Computed values

crystal, space group, case, functional, remark, result
LaHCl2, R3m, "sheet, 3 layers", HISS+SOC, -, "computed direct gap E_g,dir 6.422 eV"
Ba2ScRuO6, No. 225, "rubidium replacing barium, 1 in 6", MACE-MPA-0 (machine-learned potential), not the ground state, substitution energy 3.5 eV
rhombohedral BiFeO3, No. 161, "boron replacing iron, 1 in 8", r2SCAN, -, net spin magnetic moment per cell 5 μB; highest spin magnetic moment among all atomic sites 3.890 μB
RbHgF2Br(110) surface, No. 11, 11.7 Å film, HSE06, -, electron affinity χ 3.7 eV